r²SCAN+rVV10 run on amorphous HfO2 with 6.7 OH per nm², reaction [C5H7O2]* + Hf(MeCp)2Me2 → Me* + [C5H7O2]Hf(MeCp)2Me* (Hf(MeCp)2Me2 = dimethylbis(methylcyclopentadienyl)hafnium) at a full inhibitor layer of acetylacetone (enol) (bound by Hacac + OH* → C5H7O2* + H2O; 3.3 per nm²), less one molecule per cell,, 1.19 nm² cell (remark: not checked against measurements; one patch of a glass that a learned potential made) finished: reaction energy (from the separated reactants to the adsorbed products) = 0.39 eV